DFT results

* K2NiF4-type HfSr2O4, Hf on the Sr site: r²SCAN with HSE06 band edges (remark: further charges may be stable; The perfect crystal gains by a distortion that a defect or a carrier set off in another calculation, so it is probably unstable at 0 K, and these numbers are for the undistorted form; From another starting structure this defect rearranged the whole cell, so a lower form exists, its energies are upper limits, and its levels may be wrong) (+/2+) defect level above the top of the valence band 4.37 eV, (+/2+) defect level below the bottom of the conduction band 0.89 eV, (0/+) defect level above the top of the valence band 4.41 eV, (0/+) defect level below the bottom of the conduction band 0.86 eV
* CaMn2AsN in Cmcm: r2SCAN antiferromagnetic transition temperature 661 K, minimum spin-wave velocity 32 km s⁻¹